With r2SCAN, we obtain for NaSi₂BO₆ (space group I4̄, #82) a volume per atom of 11.7 Å³ per atom.
With rev-vdW-DF2, we obtain for Cu3Te (space group R-3m) a volume per atom of 16.7 Å³ per atom.
With r2SCAN, we obtain for RbCrO₃F (space group Cc, #9) a volume per atom of 17.7 Å³ per atom.
Calculations on MnBe₂ (space group P6₃/mmc, #194) with r2SCAN yield a volume per atom of 9.3 Å³ per atom.
With r2SCAN, we obtain for LiMnFe2S4 (space group I-42m) a volume per atom of 19.8 Å³ per atom.
With r2SCAN+U, we obtain for MnBr (space group C2/m, #12) a volume per atom of 27.0 Å³ per atom.
Calculations on Hf₂Pd₂Sn (space group P4/mbm, #127) with r2SCAN yield a volume per atom of 18.9 Å³ per atom.
With r2SCANh, we obtain for Na₂PdH₃ (space group Immm, #71) a volume per atom of 14.4 Å³ per atom.